DFT results

Formula; Space group; System; Functional; Result
BaCsI3; Pm-3m; in the unit cell of CsPbI3; AM05; computed lowest direct band-gap energy E_dir 3.991 eV
Mn8SiZr3; P3m1; uniaxial strain ε = -2.4% along [0001]; PBEsol; volume 13.0 Å³/atom